Formula; Space group; System; Theory; Remark; Work function [eV]
Sr2Cu; -; thin film exposing the (110) face, roughly 8 angstroms thick; optB88-vdW; -; 2.6
WRu5Al4; P4/mmm; (110) surface plane, 8.4 Å slab; DFT (r2SCAN); -; 4.8
BaAgSi; P2_13; (001) surface plane, 13.6 Å slab; TASK; -; 2.9
Nb2MoCo; Fm-3m; (110) surface, 4.4 Å film; hybrid DFT (HSE06); doubtful; 4.3